DFT-r2SCAN run on SiC (space group F-43m), substitutional O on the C site at the Si core of the Lomer edge dislocation, Burgers vector 1/2⟨110⟩, line along ⟨110⟩, glide plane (001), core structure: 5/7 ring, one defect per 12.3 Å of line (remark: this method missed its lab check in Si; the crystal between the cell's cores is strongly sheared) finished: defect–dislocation binding energy for q = +2, positive for attraction = 1.48 eV, defect–dislocation binding energy for q = +1, positive for attraction = 1.76 eV, defect–dislocation binding energy for q = 0, positive for attraction = 2.02 eV